thermal ALD of RuAl on Al-terminated RuAl(100) from Ru(acac)2(CO)2, then Al(CH3)3, then H2 (doses: 10 Pa for 2 s then 100 Pa for 10 s then 100 Pa for 10 s, with 5 s purges, acac: acetylacetonate) was studied in a mean-field microkinetic model on optB88-vdW//rev-vdW-DF2 (worse than guessing on published processes) (remark: this model missed its lab check; the precursor already loosens a ligand as it lands; the model has no sink for the precursor's carbon, so any that stays limits growth; saturation is unsure, as dense layers rebuild the surface; no growth of RuAl, with solid Al2O3 favoured; that may be false, as this functional puts deposition too far uphill), where its net Al growth per cycle (300 °C) equals 0.035 atoms/nm².

Within a mean-field microkinetic model on rev-vdW-DF2 (worse than guessing on published processes), thermal atomic layer deposition of NiAl from NiCl2 followed by AlH(CH3)2 on the Al-terminated NiAl(100) surface (doses: 10 Pa for 2 s then 100 Pa for 10 s, with 5 s purges) (remark: this model missed its lab check; growth may be false or begin too cold, as the functionals may put it too far downhill; growth from the precursor alone may be false; saturation is unsure, as dense layers rebuild the surface; by-products leave only because the model's crowding weakens their binding; unlimited, CVD-like growth from an endless supply of gas, off the film's composition, with solid C favoured; the amount may depend on the film's assumed reach; the co-reactant alone keeps depositing its own metal) is found to have a net Al growth per cycle (400 °C) of 1e+06 atoms/nm² and a net Ni growth per cycle (400 °C) of 16 atoms/nm².

Within a mean-field microkinetic model on RPBE//rev-vdW-DF2 (worse than guessing on published processes), thermal ALD of CuAl2 on Al/Cu-terminated θ-CuAl2(101) from [CuI]3, then Al(CH3)3, then H2 (doses: 10 Pa for 2 s then 100 Pa for 10 s then 100 Pa for 10 s, with 5 s purges) (remark: this model missed its lab check; growth may be false or begin too cold, as the functionals may put it too far downhill; growth from the precursor alone may be false; saturation is unsure, as dense layers rebuild the surface; self-limited growth, off the film's composition, with solid C favoured) is found to have a net Al growth per cycle (200 °C) of 0.00 atoms/nm² and a net Cu growth per cycle (200 °C) of 3.7 atoms/nm².

Within a mean-field microkinetic model on RPBE//rev-vdW-DF2 (worse than guessing on published processes), thermal ALD of CuAl on Al/Cu-terminated η2-CuAl(001) (axes b < c < a) from [Cu(Me-amd)]2, then Al(N(CH3)2)3, then H2 (doses: 10 Pa for 2 s then 100 Pa for 10 s then 100 Pa for 10 s, with 5 s purges, Me-amd: N,N'-dimethylacetamidinate) (remark: this model missed its lab check; growth from the precursor alone may be false; the precursor already loosens a ligand as it lands; the model has no sink for the precursor's carbon, so any that stays limits growth; the cycles deposit an excess of the co-reactant's metal, off the film's composition; the co-reactant alone keeps depositing its own metal) is found to have a net Al growth per cycle (200 °C) of 12000 atoms/nm² and a net Cu growth per cycle (200 °C) of 3.4 atoms/nm².